Computed values

Crystal & Space group & Functional & Remark & Net magnetic moment [μB/atom] \\
\hline
CdZn4TeSe4 & I-4m2 & r2SCAN+rVV10 & - & 0.0 \\
Zr4PtSi & P4/mcc & DFT (r2SCAN) & - & 0.0 \\
MgSiSb2 & I-42d & r2SCAN+rVV10 & - & 0.0 \\
Ga₈Zn₁₂Cd₃Ag₈SrS₃₂ & P1, No. 1 & r2SCANh & - & 0.0 \\
VTaB₃ & Cmcm, No. 63 & DFT (r2SCAN) & - & 0.0 \\
RuScB₂ & Pnma, No. 62 & DFT (r2SCAN) & - & 0.0 \\
W₃₁Sr & Fm-3m, No. 225 & DFT (r2SCAN) & - & 0.0 \\
TlHf5N4 & R-3m & DFT (r2SCAN) & - & 0.0 \\
NaMgBi & P-62m & r2SCAN+rVV10 & - & 0.0 \\
Zr₇CuO₁₆ & P1, No. 1 & PBE0 & the magnetic order is undecided & 0.0 \\
NaAg₂₃P₈O₃₂ & I-4, No. 82 & r2SCANh & - & 0.0 \\
Sc₂MgSe₄ spinel & - & DFT (r2SCAN) & - & 0.0 \\
Zn₂₄Ca₇GeO₃₂ & P1, No. 1 & MS2 & - & 0.0 \\
monoclinic BiSrO₃ & - & DFT (r2SCAN) & - & 0.0 \\
Sc₂YO₄ & Cmcm, No. 63 & DFT (r2SCAN) & - & 0.0 \\
U3Ni3Bi4 & I-43d & DFT (r2SCAN) & the magnetic order is undecided & 0.0 \\